DFT results

According to r2SCAN meta-GGA, Na2CuAg3Cl6 in #5 ((100)-plane biaxial strain: -1.2%) has a calculated band gap Eg of 1.27 eV.

According to DFT (PBEsol), Cs2GeCl2Br2 in #139 has an elastic modulus C13 of 7.80 GPa, an elastic modulus C33 of 32.81 GPa, an elastic modulus C44 of 3.68 GPa, a ν (Hill average) of 0.311, a polycrystalline P-wave velocity of 2.778 km/s and a transverse wave speed cT in a polycrystalline solid of 1.455 km/s.